DFT (PBE) gives IrMoO5 [Amm2] (-2.4% biaxial strain in the (001) plane) a DOS within ~0.2 eV of EF of 0.262 states/eV per atom, a strain energy per atom of 27.98 meV per atom and an avg. in-plane stress (+ = tension) of -14.67 GPa.

optB88-vdW predicts that Ti2PtSe2Te4 [P3m1] (-4.5% uniaxial strain along [11-20]) has a DOS within ~0.2 eV of EF of 0.438 states/eV per atom.

DFT (PBE) predicts that W2Ta5C7 [R-3m] (+1% uniaxial strain along [1-100]) has a DOS within ~0.4 eV of EF of 0.368 states/eV per atom, a strain energy per atom of 1.478 meV per atom and a longitudinal stress in uniaxial tension (+) or compression (−) of 4.264 GPa.

LAK predicts that LiSbTe2 [R-3m] (-3% biaxial strain in the (0001) plane, other dimensions held) has a computed energy gap of 0.64 eV.

DFT (PBEsol) gives BiNa3 [Fm-3m] (remark: doubtful) a modulus of rigidity (Hill average) of 9.64 GPa, a Young's modulus (Voigt–Reuss–Hill average) of 24.97 GPa, an elastic constant C11 of 23.78 GPa, an elastic constant C12 of 18.64 GPa, an elastic constant C44 of 21.34 GPa and a Poisson's ratio (Hill) of 0.295.

DFT (PBE) predicts that ZnGaInO4 [R3m] (+0.75% uniaxial strain along [1-100]) has a mean atomic volume of 12.2 Å^3/atom.

DFT (r2SCAN) gives NbP [F-43m] a DOS within ~0.2 eV of EF of 1.053 states/eV per atom, a ⟨vF⟩ of 3.100 10⁵ m/s and a total energy with respect to the I41md structure of 934.3 meV per atom.

MACE-MPA-0 (machine-learned potential) gives TiSi2O6 [C2] (-0.5% biaxial strain in the (100) plane) a strain energy per atom of 0.179 meV per atom and an avg. in-plane stress (+ = tension) of -0.382 GPa.

PET-OMAD-S (machine-learned potential) predicts that Zn2Cd3S3Se2 [Cm] (+1.12% shear strain between [001] and [010]) has a strain energy per atom of 0.166 meV per atom and a shearing stress of 0.200 GPa.

DFT (PBEsol) gives TiSiO4 [Cmmm] a computed minimum direct energy gap of 1.046 eV.

In experiments on CdS (wurtzite, P63mc), the hole mass is 0.8 m_e. DFT (r2SCAN) gives CdS [P6_3mc] a direction-averaged hole mass mh (harmonic mean) of 0.351 mₑ.

DFT (PBE) predicts that FeTiSr2O6 [P4/mmm] (remark: doubtful: it includes the strain energy of another functional's geometry) has a ΔEf of -2.56 eV per atom.

rVV10 gives ReW3Te8 [P-6m2] (at 1.5 GPa) a mean atomic volume of 25.8 Å^3/atom.

DFT (PBEsol) gives SrTaSn2Si2 [Amm2] a density ρ of 6.929 g/cm3, a mean nearest-neighbor separation of 2.751 angstrom, a lattice constant a of 7.366 angstrom, a b of 3.680 angstrom, a c of 9.942 angstrom and an average Ta-site bond length (7 nearest neighbors) of 2.903 angstrom.

DFT (PBE) predicts that A15 AuNb3 (on the lattice of Nb3Rh) has a DOS within ~0.2 eV of EF of 1.369 states/eV per atom.

hybrid DFT (HSE06) predicts that SnMnSe3 [R3] (+1% uniaxial strain along [0001]) has a highest spin magnetic moment among all atomic sites of 4.400 μB.

DFT (r2SCAN) predicts that NbZrBa2O6 [P4/mmm] (started as P4/mmm) has a ΔEf of -3.34 eV per atom.

SevenNet-0+D3(BJ) (machine-learned potential) gives In2ZnS2Se2 [Cmm2] (remark: without LO-TO splitting) a highest optical phonon frequency at Γ of 293 cm^-1.

MACE-MPA-0+D3(BJ) (machine-learned potential) gives In8Se7S [P3m1] a modulus of rigidity (Hill average) of 15.14 GPa, a Young's modulus (Voigt–Reuss–Hill average) of 38.41 GPa, an elastic constant C11 of 67.77 GPa, an elastic constant C12 of 26.19 GPa, an elastic constant C13 of 9.77 GPa and an elastic constant C33 of 38.11 GPa.

PET-OMAD-S (machine-learned potential) gives FeSc6Sb2 [P-62m] (-2% biaxial strain in the (0001) plane) a strain energy per atom of 6.618 meV per atom and an avg. in-plane stress (+ = tension) of -2.530 GPa.

DFT (r2SCAN) predicts that In4Li5 [P-3m1] (+0.8% uniaxial strain along [11-20]) has a DOS within ~0.2 eV of EF of 0.158 states/eV per atom, a strain energy per atom of 0.006 meV per atom and a longitudinal stress in uniaxial tension (+) or compression (−) of 0.548 GPa.

DFT (PBEsol) predicts that In2PAs [P-4m2] has a total energy with respect to the P3m1 structure of -7.03 meV per atom.

MACE-MPA-0+D3(BJ) (machine-learned potential) gives AlGa2InO6 [R3] a mean atomic volume of 10.2 Å^3/atom.

HSE06@PBE gives SnZrHf2O8 [P1] (+2.4% uniaxial strain along [001], other dimensions held) a computed minimum direct energy gap of 5.279 eV.